First-principles data

the gas-phase ion-pair formation e⁻ + BMe2(OtBu) → BMe(OtBu)⁺ + CH3⁻ + e⁻ was studied in ωB97M-V//ωB97X-D3(BJ) (remark: not checked against measurements), where its thermochemical threshold at 0 K equals 9.38 eV.

Within CCSD(T)//ωB97X-D3(BJ), the gas-phase dissociative ionization e⁻ + MoO2EtCl → MoO2Et⁺ + Cl + 2 e⁻ (remark: not checked against measurements; some of this molecule's thresholds have a large triples correction) is found to have a thermochemical threshold at 0 K of 12.47 eV.

the electron-attachment-induced cleavage of vapor-phase SbH2(SiH3) into neutral SbH(SiH3) and the atomic hydrogen anion was studied in B2GP-PLYP-D3(BJ)//ωB97X-D3(BJ) (remark: not checked against measurements), where its thermochemical threshold at 0 K equals 2.17 eV.

Within r²SCAN-D4//ωB97X-D3(BJ), the gas-phase dissociative electron attachment e⁻ + TiI4 → TiI3⁻ + I (remark: not checked against measurements) is found to have a thermochemical threshold at 0 K of 0.35 eV.

the gas-phase dissociative ionization e⁻ + MoO2(NMe2) → MoO2 + NMe2⁺ + 2 e⁻ was studied in PBE0-D3(BJ)//ωB97X-D3(BJ) (remark: not checked against measurements; a ground state's spin is unsure; the ion is taken intact, though it has a lower isomer), where its thermochemical threshold at 0 K equals 12.48 eV.

the gas-phase dissociative ionization e⁻ + SnMe3Et → SnMe3 + C2H5⁺ + 2 e⁻ was studied in ωB97M-V//ωB97X-D3(BJ) (remark: not checked against measurements), where its thermochemical threshold at 0 K equals 10.79 eV.

Within r²SCAN-D4//ωB97X-D3(BJ), ion-pair dissociation of gaseous InS into In⁺ and S⁻ by electron impact (remark: not checked against measurements) is found to have a thermochemical threshold at 0 K of 7.00 eV.

the gas-phase dissociative electron attachment e⁻ + GeMe3(OH) → GeMe3 + OH⁻ was studied in CCSD(T)//ωB97X-D3(BJ) (remark: not checked against measurements), where its thermochemical threshold at 0 K equals 2.86 eV.

Within CCSD(T)//ωB97X-D3(BJ), the gas-phase ion-pair formation e⁻ + Ta(O)Me3 → TaMe3⁺ + O⁻ + e⁻ (remark: not checked against measurements) is found to have a thermochemical threshold at 0 K of 13.61 eV.

ion-pair production in the gas phase (e + BiF5 → BiF4⁺ + F⁻ + e) was studied in PBE0-D3(BJ)//ωB97X-D3(BJ) (remark: not checked against measurements), where its thermochemical threshold at 0 K equals 10.50 eV.

Within ωB97M-V//ωB97X-D3(BJ), the gas-phase ion-pair formation e⁻ + HfI4 → HfI3⁺ + I⁻ + e⁻ (remark: not checked against measurements) is found to have a thermochemical threshold at 0 K of 8.04 eV.

the gas-phase electron-impact dissociative ionization Fe(CO)2(NO)2 + e⁻ → CO⁺ + Fe(CO)(NO)2 + 2e⁻ was studied in PBE0-D3(BJ)//ωB97X-D3(BJ) (remark: not checked against measurements), where its thermochemical threshold at 0 K equals 15.10 eV.

Within ωB97M-V//ωB97X-D3(BJ), the gas-phase dissociative electron attachment e⁻ + i-C3F7 → C3F6⁻ + F (parent molecule: heptafluoroisopropyl radical) (remark: not checked against measurements) is found to have a thermochemical threshold at 0 K of 2.55 eV.

the gas-phase dissociative electron attachment e⁻ + PHF → PH + F⁻ was studied in CCSD(T)//ωB97X-D3(BJ) (remark: not checked against measurements), where its thermochemical threshold at 0 K equals 1.29 eV.

Within r²SCAN-D4//ωB97X-D3(BJ), the gas-phase ion-pair formation e⁻ + PI → P⁺ + I⁻ + e⁻ (remark: not checked against measurements) is found to have a thermochemical threshold at 0 K of 9.95 eV.

the gas-phase dissociative ionization e⁻ + ScCl3(OMe2) → ScCl2(OMe2)⁺ + Cl + 2 e⁻ was studied in PBE0-D3(BJ)//ωB97X-D3(BJ) (remark: not checked against measurements), where its thermochemical threshold at 0 K equals 11.16 eV.

Within r²SCAN-D4//ωB97X-D3(BJ), the gas-phase dissociative electron attachment e⁻ + CuCp(C2H4) → Cu(C2H4) + Cp⁻ (remark: not checked against measurements) is found to have a thermochemical threshold at 0 K of 2.31 eV.

Within CCSD(T)//ωB97X-D3(BJ), the gas-phase dissociative electron attachment e⁻ + Mo(O)MeCl → MoOCl + CH3⁻ (remark: not checked against measurements; some of this molecule's thresholds have a large triples correction) is found to have a thermochemical threshold at 0 K of 2.71 eV.

Within r²SCAN-D4//ωB97X-D3(BJ), the gas-phase dissociative electron attachment e⁻ + P(SH)3 → P(SH)2⁻ + SH (remark: not checked against measurements) is found to have a thermochemical threshold at 0 K of 0.88 eV.

Within PBE0-D3(BJ)//ωB97X-D3(BJ), the gas-phase ion-pair formation e⁻ + SiMeF3 → SiF3⁻ + CH3⁺ + e⁻ (remark: not checked against measurements) is found to have a thermochemical threshold at 0 K of 11.93 eV.

the gas-phase dissociative ionization e⁻ + AlH(tBu) → AlH + tBu⁺ + 2 e⁻ was studied in ωB97M-V//ωB97X-D3(BJ) (remark: not checked against measurements), where its thermochemical threshold at 0 K equals 7.89 eV.

Within B2GP-PLYP-D3(BJ)//ωB97X-D3(BJ), the gas-phase electron-impact dissociative ionization GeClBr + e⁻ → Br⁺ + GeCl + 2e⁻ (remark: not checked against measurements) is found to have a thermochemical threshold at 0 K of 15.14 eV.

Within r²SCAN-D4//ωB97X-D3(BJ), the gas-phase dissociative electron attachment e⁻ + c-C4H8 → C4H7⁻ (SMILES [CH]1CCC1) + H (parent molecule: cyclobutane) (remark: not checked against measurements) is found to have a thermochemical threshold at 0 K of 4.22 eV.

Within r²SCAN-D4//ωB97X-D3(BJ), the gas-phase ion-pair formation e⁻ + AsH2Br → AsH2⁺ + Br⁻ + e⁻ (remark: not checked against measurements) is found to have a thermochemical threshold at 0 K of 8.96 eV.